Crystal	Symmetry	System	Functional	Remark	Result
MgZn2Hg2Te5	Imm2	-	HSE06 hybrid DFT	-	calculated smallest direct gap 1.255 eV
intermetallic HfTi2Ga	Pmmm, #47	-	PET-MAD-S 1.6 (machine-learned potential)	-	lowest zone-centre optic mode frequency (negative when imaginary) 121.1 1/cm
yttrium chromium nitride (Y2CrN)	C2/m, #12	-	HSEsol	-	calculated electronic band gap 0.00 eV
intermetallic Au3Zn	Pm-3m, #221	-	HSE06 hybrid DFT	-	formation energy from the elements -0.15 eV/atom
Pt3Ga	Pm-3m	on the lattice of Pt3Sn	HSE06 hybrid DFT	-	calculated electronic band gap 0.00 eV
iron gold fluoride (FeAuF6)	R-3, #148	+0.8% equibiaxial strain in (10-10)	r2SCAN+rVV10	-	calculated electronic band gap 1.24 eV
ordered CuS0.5Te0.5	P-4m2, #115	-	r2SCAN meta-GGA	-	calculated electronic band gap 0.00 eV
intermetallic Au2SnIn	Fm-3m, #225	-	DFT (PBEsol)	without LO-TO splitting	highest phonon wavenumber at q = 0 (without LO–TO splitting) 95 1/cm